First-principles data

RPBE//rev-vdW-DF2 run on reaction Ru(EtCp)(dmpd)* → Ru(CH3C(CH)CHC(CH2)CH3)(EtCp)* + H* on Ru(0001) precovered with 0.6 (EtCp) per nm², 1.59 nm² cell, dmpd: 2,4-dimethylpentadienyl finished: difference in gas-referenced transition-state energy between the covered and clean surfaces (covered − clean) = 0.29 eV
r2SCAN+rVV10//rev-vdW-DF2 run on conversion of Mo(C6H6)* to C6H6* and Mo* on the oxygen-covered (10.7 atoms/nm²) (110) face of molybdenum, 1.12 nm² surface supercell (remark: the same calculation in rev-vdW-DF2 missed its lab check on clean surfaces' barriers; the layer has a lower arrangement that the search missed; the clean surface was searched harder than the layer; only an estimate, as no saddle converged; it binds differently on the clean surface) finished: difference in gas-referenced transition-state energy between the covered and clean surfaces (covered − clean) = 2.66 eV
optB88-vdW//rev-vdW-DF2 run on NH3* decomposition to NH2* and H* on the (111) face of rhodium carrying 1.3 acetylacetonate groups per square nanometer, 1.57 nm² cell, acac: acetylacetonate (remark: the same calculation in rev-vdW-DF2 missed its lab check on clean surfaces' barriers; the clean surface's cell may differ in width) finished: difference in gas-referenced transition-state energy between the covered and clean surfaces (covered − clean) = -0.13 eV